formula & space group & case & theory & remark & result \\
\hline
BaAuGa & P2$_{1}$3, #198 & - & r2SCAN & - & electronic density of states near the Fermi level (within about 0.4 eV) 0.366 states/eV per atom \\
ZrTiNi$_{2}$Ge$_{4}$ & P4mm, #99 & - & LDA & - & electronic density of states near the Fermi level (within about 0.4 eV) 0.687 states/eV per atom \\
CaTiIr$_{2}$Ge & I$\bar{4}$m2, #119 & neutral Ti$_\text{Ca}$ defect, supercell of 25 atoms & optB88-vdW & - & electronic density of states near the Fermi level (within about 0.4 eV) 0.689 states/eV per atom \\
Zr$_{2}$AuC & P6$_{3}$/mmc, #194 & B$_\text{C}$ defect, 1 out of 8 & HSE06 & - & electronic density of states near the Fermi level (within about 0.4 eV) 0.588 states/eV per atom \\
TaMoNiAl & F-43m & Re substituting for Mo, 12.5% Re & r2SCAN & doubtful: the average over energy may be far from the value at the Fermi level itself, and can even change the other way & electronic density of states near the Fermi level (within about 0.4 eV) 0.483 states/eV per atom \\
RuPdGaAl & Pmmm, #47 & - & rev-vdW-DF2 & - & electronic density of states near the Fermi level (within about 0.4 eV) 0.322 states/eV per atom \\
Mg$_{3}$ZrCu$_{4}$ & R$\bar{3}$m, #166 & neutral V$_\text{Mg}$ defect (8-fold site), supercell of 32 atoms & HSE06 & - & electronic density of states near the Fermi level (within about 0.4 eV) 0.394 states/eV per atom \\
Mo$_{3}$Co & Pm$\bar{3}$n, #223 & - & r2SCAN & - & electronic density of states near the Fermi level (within about 0.4 eV) 0.876 states/eV per atom; spin polarization near E$_{F}$ -19.22 %; maximum local spin moment 1.584 μB \\
CoPtNi3Al3 & P4mm & neutral Al vacancy (site 1 of 3), 32-atom cell & BEEF-vdW & - & electronic density of states near the Fermi level (within about 0.4 eV) 0.700 states/eV per atom \\
Nb$_{2}$CrMn & P4/mmm, #123 & neutral V$_\text{Nb}$ defect, supercell of 32 atoms & LDA & - & electronic density of states near the Fermi level (within about 0.4 eV) 1.038 states/eV per atom \\
HfTiAl$_{2}$ & P4/mmm, #123 & - & r2SCAN & - & electronic density of states near the Fermi level (within about 0.4 eV) 0.730 states/eV per atom \\
Mo$_{7}$WCr & Fmm2, #42 & - & HSE06 & - & electronic density of states near the Fermi level (within about 0.4 eV) 0.453 states/eV per atom; energy of mixing ΔE$_{mix}$ (reference states: Mo$_{8}$Cr and W$_{8}$Cr, both in space group I4/mmm) -2.725 meV per atom \\
Sr$_{3}$Ca$_{2}$Sb$_{3}$ & P6$_{3}$/mcm, #193 & Ba$_\text{Ca}$ defect, 1 out of 8 & HSE06 & - & electronic density of states near the Fermi level (within about 0.4 eV) 0.239 states/eV per atom \\
Ba$_{4}$In$_{2}$O & I4$_{1}$/amd, #141 & - & r2SCAN+SOC & - & electronic density of states near the Fermi level (within about 0.4 eV) 0.267 states/eV per atom \\
Hf$_{4}$AlP & I422, #97 & Zr$_\text{Hf}$ defect, 1 out of 16 & r2SCAN & - & electronic density of states near the Fermi level (within about 0.4 eV) 0.425 states/eV per atom \\
Zr$_{2}$HfNbSi$_{4}$Bi$_{4}$ & I4mm, #107 & - & r2SCAN & - & electronic density of states near the Fermi level (within about 0.4 eV) 0.366 states/eV per atom; energy of mixing ΔE$_{mix}$ (reference states: ZrNbSi$_{2}$Bi$_{2}$ and ZrHfSi$_{2}$Bi$_{2}$, both in space group P4mm) 1.560 meV per atom \\